First-principles data

ωB97M-V//r2SCAN+rVV10 gives the reaction Zn-O-H* + HfCl4 → Zn-O-HfCl3* + HCl (next cycle's ligand exchange; following O-H* + ZnMe2 → O-ZnMe* + CH4 and then O-ZnMe* + H2O → O-Zn(OH)* + CH4; the grafted Zn is bonded to one O and one OH of the surface) on α-cristobalite SiO2(101) with single silanols (one OH per surface Si) at 4.9 per nm² (1.63 nm² cell) (remark: r2SCAN+rVV10 missed its lab check on barriers) an activation barrier (from the adsorbed state) of 1.52 eV, a transition-state energy (relative to the separated reactants) of -0.52 eV, a reverse barrier (from the adsorbed products) of 0.15 eV and an overall barrier (largest rise from any state to a later one, desorption included) of 1.62 eV. RPBE predicts that atomic Cl adsorbed on Pt(111), with a quarter layer of O in fcc hollows (2×2) (coverage 0.94 per nm²) (remark: not checked against measurements) has an adsorption energy (negative if bound) of -2.06 eV and an adsorption energy (against half a free Cl2 molecule) of -0.77 eV. transition-state theory on HSE06-D3(BJ)//r2SCAN+rVV10 predicts that the reaction H* + H* → H2(g) (recombinative desorption) at the two atoms of one dimer (Si-H and Si-H) on H-terminated Si(001)-(2×1) with one subsurface P atom directly below the reaction site (2.36 nm² cell) (remark: r2SCAN+rVV10 missed its lab check on barriers; its electronic state is in doubt) has a log10 of the rate constant of crossing the barrier in s⁻¹ (400 °C) of -2.9, a log10 of the rate constant of crossing the barrier in s⁻¹ (600 °C) of 1.0, a log10 of the rate constant of crossing the barrier in s⁻¹ (800 °C) of 3.5 and a log10 of the rate constant of crossing the barrier in s⁻¹ (1000 °C) of 5.2. B2GP-PLYP-D3(BJ)//ωB97X-D3(BJ) predicts that gaseous TaF4(OSiMe3) (name: tetrafluoro(trimethylsiloxo)tantalum) (remark: not checked against measurements) has a vertical ionization energy of 11.13 eV, an adiabatic ionization energy (the cation is rearranged) of 9.61 eV, an adiabatic electron affinity of 0.68 eV and an anion vertical detachment energy of 2.08 eV. DD-PBE0 on HSE06 geometries gives a Nb interstitial (Nb_i) in silicon (Si) (charge +2, spin 3/2, about Td symmetry, nucleus: Nb with 10 Si at 2.49 to 2.79 Å, part of the defect and with the most spin) (remark: not checked against measurements; sensitive to the k-mesh) a quadrupole coupling eQVzz/h of ⁹³Nb of 0.00 MHz. hybrid DFT (HSE06) gives near-interfacial V_O in an amorphous HfO2/InGa3Zn2O8 bilayer, both layers amorphous (5.5 Å into the amorphous HfO2 from interface 2, total charge 0, reaction: the O vacancy + H2 → 2 H on its cations) (remark: one path at one site in one model; the H2 is bound to the site; may include a change elsewhere in the stack; not checked against measurements) an energy of the final state relative to the neutral site alone and H2 in the gas of -1.37 eV. scalar-relativistic PBE0 gives an isolated neutral K–As atom pair (lowest electronic state found, relative to the separate atoms) (remark: not checked against measurements) an interaction energy (1.1 Å apart) of 74.41 eV, an interaction energy (1.2 Å apart) of 49.16 eV, an interaction energy (1.3 Å apart) of 32.60 eV, an interaction energy (1.4 Å apart) of 21.80 eV, an interaction energy (1.5 Å apart) of 14.74 eV and an interaction energy (1.6 Å apart) of 10.09 eV. rev-vdW-DF2 predicts that the reaction MoO2Cl2(g) + 3/2 Si2H6(g) → Mo(s) + SiCl2(g) + 2 SiO(g) + 9/2 H2(g) (remark: this method missed its lab check, putting depositions too far uphill) has an electronic reaction energy of 2.76 eV, a reaction free energy with each gas at 1 bar (200 °C) of -0.45 eV, a reaction free energy with each gas at 1 bar (300 °C) of -1.06 eV and a reaction free energy with each gas at 1 bar (400 °C) of -1.67 eV. r2SCAN+rVV10//rev-vdW-DF2 gives the reaction Rh(chd)* + O* → Rh(cyclo[CH2CHCHCHCHCH])* + OH* on Rh(111) (chd: 1,3-cyclohexadiene) (remark: this method puts whole depositions too far uphill; the slab's lower magnetic state isn't used) a reaction energy (each species adsorbed separately) of -0.36 eV. r2SCAN on HSE06 geometries gives a complex of a H interstitial and antisite Si on the C sublattice (H_i–Si_C) in 4H-silicon carbide (4H polytype, charge 0, spin 1/2, on the hexagonal site of C, about Cs symmetry, nucleus: Si with 1 H at 1.84 Å, 3 C at 1.87 to 1.88 Å and 1 Si at 2.18 Å, 1.84 Å from the atom with the most spin) (remark: this charge is never the stable one; the isotropic part lacks core polarization) an isotropic ²⁹Si hyperfine coupling a of -118 MHz and an axial ²⁹Si hyperfine coupling b (A∥ = a + 2b) of -10.9 MHz. hybrid DFT (HSE06) gives C substituting for S in free-standing monolayer 1T-PtS2 a most stable charge with Fermi level in mid gap of 0.00 e, a highest stable charge of 0.00 e and a lowest stable charge of -1 e. CCSD(T)//ωB97X-D3(BJ) predicts that gaseous NH (name: imidogen) (remark: not checked against measurements) has a vertical electron affinity of 0.30 eV, an adiabatic electron affinity of 0.31 eV and an anion vertical detachment energy of 0.30 eV. ωB97X-D3(BJ) predicts that gaseous RhF2Cl⁺ (quartet, cation of: chlorodifluororhodium) has a Hirshfeld charge on the Rh atom of 0.96 e, a Hirshfeld charge on each F atom of -0.12 e, a Hirshfeld charge on the Cl atom of 0.28 e, a Hirshfeld spin population on the Rh atom of 1.77, a Hirshfeld spin population on each F atom of 0.29 and a Hirshfeld spin population on the Cl atom of 0.65. rev-vdW-DF2//r2SCAN+rVV10 predicts that SiH3(NMe2) adsorbed on bare InP(110) (coverage 0.68 per nm², intact) (remark: the same calculation in r2SCAN+rVV10 missed its lab check) has an adsorption energy (negative if bound) of -0.88 eV. DFT (PBEsol) gives a step running parallel to [010] on Al-terminated (100) terraces of nickel monoaluminide (NiAl) [Pm-3m] (unreconstructed, one layer high, from the vicinal (401) surface with terraces 11.4 Å wide, lowest-energy edge termination in PBEsol at midway chemical potentials, whose least coordinated atom is Al with 8 neighbours, with 0.5 fewer Al atoms per period than the crystal and its terraces would have, mean over the Ni atoms with 13 neighbours within 2.98 Å) an outward displacement from the bulk site (normal to the vicinal surface) of 0.06 Å, a mean change in its bond lengths from the bulk of 0.1 % and a centre of its occupied d states (relative to the Fermi level) of -2.40 eV. r2SCAN on r2SCAN+rVV10 geometries predicts that Si in place of Hf at the 180° domain wall on (010) in polar orthorhombic (Pca21) Hf0.5Zr0.5O2 (with the tetragonal pattern reversed and the polar layers in register, which is locally Pbca, cations ordered in planes that alternate along c, charge 0, defect at (0, 0, 0) of the non-polar parent's cell, one defect per 53 Å² of wall, wall moving with oxygen crossing the cation plane) (remark: not checked against measurements) has a barrier for the wall to step through the defect (easier direction) of 0.395 eV, a barrier for the wall to step through the defect (harder direction) of 0.831 eV, a highest overall climb for the wall to pass the defect (easier direction) of 1.180 eV, a highest overall climb for the wall to pass the defect (harder direction) of 1.193 eV and a barrier for the same area of wall without the defect of 0.774 eV. RPBE on r2SCAN+rVV10 geometries gives one Co atom on suspended graphene with a tetravacancy of one C and its three nearest neighbours, mono-H-terminated at all 6 rim atoms (remark: the same calculation in r2SCAN+rVV10 missed its lab check) a binding energy (at its deepest site, against the free atom, positive if bound) of 1.70 eV, an energy relative to the free atom (at the transition state for passing through) of -0.87 eV, an energy relative to an adatom on the pristine sheet (at its deepest site) of -1.56 eV and an energy relative to an adatom on the pristine sheet (at the transition state for passing through) of -0.73 eV. r2SCAN+rVV10 predicts that P21/c Hf0.5Zr0.5O2 co-doped with 6.25% Al and 6.25% Ga on the cation sublattice, charge-compensated by vacancies on 3.12% of O sites (stress-free, one quasi-random Hf14Zr14Al2Ga2O62 cell) (remark: not checked against measurements) has a Hill bulk modulus of 202 GPa and a Hill shear modulus of 90 GPa. TASK gives a C dangling bond (backed by three Si) near the interface of SiO2 on 4H-SiC(1-100) (0.4 Å into the 4H-SiC from interface 1) (remark: one site in one model; the same calculation in HSE06 failed its lab check) a transition level above valence band of 4H-SiC (0/-1) of 1.34 eV. collision-limit rate theory on PW6B95-D3(BJ)//ωB97X-D3(BJ) predicts that the gas-phase ligand exchange Al(CH3)2Cl + AlH3 → AlH(CH3)Cl + AlH2(CH3) (remark: not checked against measurements; no saddle was found, and the real rate may be far lower; the pair may be trapped as a complex) has a log10 of an upper bound on the rate constant in cm³ molecule⁻¹ s⁻¹ (100 °C, high-pressure limit) of -9.4, a log10 of an upper bound on the rate constant in cm³ molecule⁻¹ s⁻¹ (200 °C, high-pressure limit) of -9.4, a log10 of an upper bound on the rate constant in cm³ molecule⁻¹ s⁻¹ (300 °C, high-pressure limit) of -9.3 and a log10 of an upper bound on the rate constant in cm³ molecule⁻¹ s⁻¹ (400 °C, high-pressure limit) of -9.3. scalar-relativistic Hartree-Fock predicts that an isolated pair of neutral Sc and Cu atoms (lowest electronic state found, relative to the separate atoms) (remark: not checked against measurements) has an interaction energy (0.5 Å apart) of 1101.6 eV, an interaction energy (0.6 Å apart) of 567.5 eV, an interaction energy (0.7 Å apart) of 315.4 eV, an interaction energy (0.8 Å apart) of 188.3 eV, an interaction energy (0.9 Å apart) of 118.2 eV and an interaction energy (1 Å apart) of 75.89 eV. RPBE//rev-vdW-DF2 gives the reaction Si3H8* → SiH3SiH2* + SiH3* on Si-terminated tetragonal MoSi2(112) precovered with 12.1 O per nm² (1.24 nm² cell) (remark: the surface itself rearranges; the layer has a lower arrangement that the search missed; may include a further rebuilding of the surface; a lower path, on which other bonds change too, may exist; only an estimate, as no saddle converged) a reverse activation barrier from the separately adsorbed products of 1.05 eV. rev-vdW-DF2 predicts that CN-covered Al-terminated RuAl(100) (1.07 nm² cell) (remark: the surface itself rearranges; at best metastable in rev-vdW-DF2; may be far too high, as forms that rebuild the surface were set aside) has a work function (11.2 per nm²) of 6.95 eV and a mean Bader charge per adsorbate (11.2 per nm²) of -1.10 e. ωB97X-D3(BJ) gives gaseous Si(vinyl)F3⁻ (doublet, anion of: trifluoro(vinyl)silane) (remark: the ion is at best metastable) a Si-C distance (center to ligand) of 1.751 Å, a Si-F distance (center to ligand) of 1.626 Å, a smallest C-Si-F angle of 113 degrees, a largest C-Si-F angle of 119 degrees, a smallest F-Si-F angle of 98 degrees and a largest F-Si-F angle of 103 degrees.